DFT results

ωB97M-V//r2SCAN+rVV10 predicts that SF₆ adsorbed on F-terminated Si(100)-(2×1) with one F per dimer atom (coverage 0.85 per nm², reacted: split into SF4 (unbound) and 2 × F (on Si), 2 S-F bonds opened) (remark: not checked against measurements; other products may be lower) has a reactive adsorption energy from the gas (negative if exothermic) of -4.41 eV.
RPBE-D3//r2SCAN+rVV10 gives SiCl₄ adsorbed on bare 4H-SiC(112̄0) (coverage 0.93 per nm², reacted: split into SiCl3 (on C and Si) and Cl (on Si), 1 Si-Cl bond opened) (remark: the same calculation in r2SCAN+rVV10 missed its lab check; other products may be lower) a reactive adsorption energy from the gas (negative if exothermic) of -2.87 eV.
rev-vdW-DF2 predicts that B2H6 adsorbed on bare Ni(111) (coverage 1.20 per nm², reacted: split into B2H5 (on Ni) and H (on Ni), 2 B-H bonds opened) (remark: the same calculation in r2SCAN+rVV10 missed its lab check; other products may be lower) has a reactive adsorption energy from the gas (negative if exothermic) of -2.30 eV.
RPBE-D3//r2SCAN+rVV10 predicts that GeF₄ adsorbed on the α-cristobalite SiO₂ (101) surface (4.9 single silanols nm⁻²) (coverage 0.61 per nm², reacted: split into GeOHF3 (with OH from the surface, unbound) and F (on Si), 1 Ge-F bond opened) (remark: the same calculation in r2SCAN+rVV10 missed its lab check; other products may be lower) has a reactive adsorption energy from the gas (negative if exothermic) of -0.72 eV.